DFT results

When a Cl atom (in Cl4Nb; bonded to Nb, and to Hf of the surface; one of 3 alike) of reacted NbCl5 (split into Cl4Nb (on Hf and O) and Cl (on Hf)) on bare monoclinic HfO2(-111) (coverage 0.76 per nm²) is calculated with r2SCAN ΔSCF on r2SCAN+rVV10 geometries (remark: its lab check passed, but had no case like this; other products may be lower), the core-level Cl 2p3/2 binding energy (from the vacuum level of the adsorbate-free surface, calibrated to one measured line) is 203.92 eV.